Computed values

With DFT (LDA), we obtain for AlPtCaSr(11-20) surface (space group R3m, rhombohedral) (film 12.9 angstroms in thickness) a density of states within about 0.2 eV of the Fermi level of 0.797 states/eV per atom.
With MS0, we obtain for ordered InP0.2As0.8(100) surface (space group I4/mmm, tetragonal) (film 7.9 angstroms in thickness) (remark: doubtful) a density of states within about 0.2 eV of the Fermi level of 0.453 states/eV per atom.
Calculations on AuCu3-type YTl3 (space group Pm-3m) with DFT-r2SCAN yield a density of states within about 0.2 eV of the Fermi level of 0.469 states/eV per atom and a mean Fermi velocity of 6.997 10⁵ m/s.
With r2SCAN+SOC, we obtain for the (110) surface of ZrPt5Zn4 (space group P4/mmm) (8.2 Å film) a density of states within about 0.2 eV of the Fermi level of 0.429 states/eV per atom.
With HISS, we obtain for YZr4N4 (space group I4/m) a density of states within about 0.2 eV of the Fermi level of 0.273 states/eV per atom.
With r2SCAN+rVV10, we obtain for CuV5(010) surface (space group Cmmm, orthorhombic) (film 18.0 angstroms in thickness) a density of states within about 0.2 eV of the Fermi level of 1.343 states/eV per atom.
With DFT-r2SCAN, we obtain for NiCr2B2 (space group Immm, orthorhombic) a density of states within about 0.2 eV of the Fermi level of 0.527 states/eV per atom.
Calculations on Y3PtZn3Si2 (space group P-62m) with DFT-PBEsol yield a density of states within about 0.2 eV of the Fermi level of 0.412 states/eV per atom, a shear modulus (Hill average) of 55.24 GPa, a Young's modulus (Hill average) of 139.9 GPa, an elastic constant C11 of 151.2 GPa, an elastic constant C12 of 46.08 GPa and an elastic constant C13 of 89.97 GPa.
Calculations on CuPdHf(110) surface (space group I4mm, tetragonal) (film 14.3 angstroms in thickness) with HISS (remark: doubtful) yield a density of states within about 0.2 eV of the Fermi level of 0.340 states/eV per atom.
With DFT-HSE06, we obtain for Ta4CoSi (space group I422) a density of states within about 0.2 eV of the Fermi level of 0.709 states/eV per atom.
Calculations on the (11-20) surface of MoAlN2 (space group P3m1) (7.5 Å film) with r2SCAN+SOC yield a density of states within about 0.2 eV of the Fermi level of 0.154 states/eV per atom.
With HISS, we obtain for the (100) surface of ZrCo4Ge6 (space group I-42m) (9.2 Å film) a density of states within about 0.2 eV of the Fermi level of 0.282 states/eV per atom.
With WC, we obtain for Sn2Co2Ca(101) surface (space group I4/mmm, tetragonal) (film 7.8 angstroms in thickness) a density of states within about 0.2 eV of the Fermi level of 0.738 states/eV per atom.
Calculations on the (100) surface of GdScGe (space group I4/mmm) (4.2 Å film) with DFT-PBEsol (remark: doubtful) yield a density of states within about 0.2 eV of the Fermi level of 2.093 states/eV per atom and a spin polarisation near the Fermi level of -31.73 %.
With DFT-r2SCAN, we obtain for the (010) surface of AgCuAl (space group P21/m) (6.6 Å film) (remark: doubtful) a density of states within about 0.2 eV of the Fermi level of 0.367 states/eV per atom.
With DFT-PBEsol, we obtain for the (10-10) surface of IrCo5 (space group P-62m) (15.1 Å film) a density of states within about 0.2 eV of the Fermi level of 1.153 states/eV per atom, a spin polarisation near the Fermi level of -27.48 % and a largest spin moment on one atom of 1.954 μB.
With optB88-vdW, we obtain for a (010)-oriented film of Rh5V (~11 Å thick, outermost Rh replaced by Ir) a density of states within about 0.2 eV of the Fermi level of 0.981 states/eV per atom.
With DFT-PBEsol, we obtain for Al2PdZr2(100) surface (space group P4/mbm, tetragonal) (film 19.4 angstroms in thickness) a density of states within about 0.2 eV of the Fermi level of 0.607 states/eV per atom.
With DFT-PBEsol, we obtain for AgMgSr2(110) surface (space group P4/mmm, tetragonal) (film 11.1 angstroms in thickness) (remark: doubtful) a density of states within about 0.2 eV of the Fermi level of 0.766 states/eV per atom.
With DFT-PBEsol, we obtain for PdCrP(10-10) surface (space group P-62m, hexagonal) (film 5.5 angstroms in thickness) a density of states within about 0.2 eV of the Fermi level of 0.502 states/eV per atom, a spin polarisation near the Fermi level of 41.14 % and a largest spin moment on one atom of 3.229 μB.
With DFT-PBEsol, we obtain for Ga3PdMg2(10-10) surface (space group P63/mmc, hexagonal) (film 4.5 angstroms in thickness) (remark: doubtful) a density of states within about 0.2 eV of the Fermi level of 0.499 states/eV per atom.
Calculations on PdCoLaSb2(110) surface (space group P4/nmm, tetragonal) (film 9.0 angstroms in thickness) with vdW-DF2 yield a density of states within about 0.2 eV of the Fermi level of 0.724 states/eV per atom.
With rVV10, we obtain for an atomically thin sheet of CoCr3Te8 (space group C2/m, monoclinic) (1 monolayer) a density of states within about 0.2 eV of the Fermi level of 0.686 states/eV per atom, a spin polarisation near the Fermi level of 41.00 % and a largest spin moment on one atom of 2.701 μB.
With DFT-r2SCAN, we obtain for Pt2Te(0001) surface (space group P63/mmc, hexagonal) (film 13.0 angstroms in thickness) a density of states within about 0.2 eV of the Fermi level of 0.340 states/eV per atom.
Calculations on Ta2HfC2(010) surface (space group Immm, orthorhombic) (film 6.5 angstroms in thickness) with DFT-r2SCAN yield a density of states within about 0.2 eV of the Fermi level of 0.386 states/eV per atom.
With DFT-PBEsol, we obtain for CuMg5(10-10) surface (space group P-62m, hexagonal) (film 13.8 angstroms in thickness) (remark: doubtful) a density of states within about 0.2 eV of the Fermi level of 0.437 states/eV per atom.
With r2SCAN+SOC, we obtain for Ru5WSc4 (space group P4/mmm, tetragonal) a density of states within about 0.2 eV of the Fermi level of 0.522 states/eV per atom.
Calculations on CuAg2Au5(100) surface (space group I4/mmm, tetragonal) (film 4.0 angstroms in thickness) with DFT-PBEsol yield a density of states within about 0.2 eV of the Fermi level of 0.366 states/eV per atom.
With vdW-DF-cx, we obtain for an atomically thin sheet of WTaS3Se (space group Cm, monoclinic) (3-layer) a density of states within about 0.2 eV of the Fermi level of 0.484 states/eV per atom.
Calculations on Ti3Hf3GeSi2 (space group P-62m, hexagonal) with DFT-r2SCAN yield a density of states within about 0.2 eV of the Fermi level of 0.492 states/eV per atom.
Calculations on AlCo2Ru (space group Fm-3m, cubic) with DFT-PBEsol yield a density of states within about 0.2 eV of the Fermi level of 0.784 states/eV per atom, a mean Fermi velocity of 3.000 10⁵ m/s, a spin polarisation near the Fermi level of -24.01 %, a shear modulus (Hill average) of 86.00 GPa, a Young's modulus (Hill average) of 227.9 GPa and an elastic constant C11 of 270.5 GPa.
With DFT-HSE06, we obtain for BiInS2 (space group P21/m, monoclinic) a density of states within about 0.2 eV of the Fermi level of 0.130 states/eV per atom.